Calculated properties

cubic Y2O3 (Ia-3), Sb on Y's site, on the Y site with 6 O neighbours at a mean 2.28 Å, net spin 1 μB at charge -1 and 0 μB at charge -2
functional: r2SCAN
remark: one charge is never the lowest (negative U); the host also self-traps holes; such values missed their lab check
emission FWHM at 0 K for hole capture in charge state -2: 0.45 eV